ωB97M-V//ωB97X-D3(BJ) predicts that the product complex for the gas-phase ligand-exchange reaction InF<sub>3</sub> + Zn(C<sub>2</sub>H<sub>5</sub>)<sub>2</sub> → In(C<sub>2</sub>H<sub>5</sub>)F<sub>2</sub> + Zn(C<sub>2</sub>H<sub>5</sub>)F (multiplicity = 1) (remark: not checked against measurements) has a ΔH_298 with respect to the isolated reactants of -250.6 kJ/mol.

transition-state theory on ωB97M-V//r2SCAN+rVV10 gives trichloro(cyclopentadienyl)hafnium adsorbed on methyl-terminated amorphous SiO<sub>2</sub> with residual OH (2.8 Si-CH<sub>3</sub> and 1.4 OH per nm²), a model of SiOCH (in-plane cell area 1.45 nm²) (remark: not checked against measurements; one patch of a glass that a learned potential made; the slab may have a lower form) a k<sub>B</sub> T² d ln k<sub>des</sub>/dT for molecular desorption at 250 °C of 0.78 eV, a 150 °C rate constant for desorption as the intact molecule, as log10(k/s⁻¹) of 9.4, a 250 °C rate constant for desorption as the intact molecule, as log10(k/s⁻¹) of 11.1, a 350 °C rate constant for desorption as the intact molecule, as log10(k/s⁻¹) of 12.3 and a 450 °C rate constant for desorption as the intact molecule, as log10(k/s⁻¹) of 13.2.

PBEsol (partly with r2SCAN force constants) + T-matrix predicts that niobium incorporated on the silicon sublattice (Nb<sub>Si</sub>) in zincblende Ge<sub>0.5</sub>Si<sub>0.5</sub> (ordered structure, charge state -1, 2 unpaired electrons) (remark: not checked against measurements; leaves out scattering by the defect's spin or reorientation; from a small supercell, whose images affect the defect strongly; the real, disordered material conducts heat much less well) has a phonon-scattering resonance frequency f<sub>res</sub> of 1.7 THz.

LAK on r2SCAN geometries gives an In atom (neighbours O at 2.07, 2.10, 2.11, 2.16, 2.20 and 2.48 Å; nearest metal Ga at 3.00 Å; 4.68 Å from the defect) at interstitial H (charge 0; as H on metal; nearest metals Zn at 1.8 Å, In at 2.4 Å, Zn at 2.5 Å, In at 2.9 Å and Ga at 3.2 Å) in InGaZnO<sub>4</sub> in a low-density amorphous state at 5.53 g/cm³ (remark: a learned potential made the glass; the isotropic part lacks core polarization; this form is never the stable one in HSE06) a ¹¹⁵In isotropic hyperfine coupling constant of 15.3 MHz, a smallest-magnitude principal value of the ¹¹⁵In hyperfine tensor of 9.8 MHz, a ¹¹⁵In HFCC (intermediate-magnitude principal component) of 10.4 MHz and a principal hyperfine parameter A<sub>ii</sub> of ¹¹⁵In (largest in magnitude) of 25.9 MHz.

PBE0-D3(BJ)/SMD//B3LYP-D4 predicts that the aqueous cleavage of the Ti-O bond of Ti(OH)3-OSi(OH)3 (a cluster model of a silicate of Ti) by water (hydrolysis in pure water, 3 additional explicit water molecules) (remark: this method missed its lab check; the metal has fewer neighbors than in many solids, so may react far more easily than its film; the metal may hold too few waters; ωB97M-V's barriers on metals are below measured ones; forms with a further bridge, which can be much lower, were left out) has a ΔG‡ at 25 °C (maximum rise in G from the reactants or any prior minimum) of 27.6 kJ/mol and a log10 of the per-bond transition state theory rate in s⁻¹ at 25 °C in pure H2O of 8.0.

r2SCAN on PBEsol geometries predicts that randomly distributed substitutional Ge on Si sites in CoSi (P2<sub>1</sub>3) (concentration 6% on the silicon sublattice, 3.1 per 100 sites overall) has a rough proportion of the projected density of states (PDOS) at the Fermi energy due to cobalt of 97 %, a rough proportion of the projected density of states (PDOS) at the Fermi energy due to silicon of 2 % and a rough proportion of the projected density of states (PDOS) at the Fermi energy due to germanium of 1 %.

rev-vdW-DF2 predicts that the band of the bend of CH bonded to two C and Ru (mixed with the C-C stretch of CH bonded to two C and Ru; the 3rd highest in wavenumber of 6 such; 2 modes per cell) at the reacting site after the step Si-H* + RuCp2 → Si-Ru(C5H5)* + CpH on Si(100)-(2×1)-H phase with all dimers doubly occupied as H–Si–Si–H (1.2 nm² per periodic cell) (remark: the product may have lower forms) has an intensity-weighted harmonic frequency ΣI_iω_i/ΣI_i of 1037 cm^-1.

LAK predicts that C15 Laves phase BaPt<sub>2</sub> (r2SCAN-relaxed structure) has a ρ₀λ figure of merit in the constant-mean-free-path approximation of 22.9 ×10⁻¹⁶ Ω m².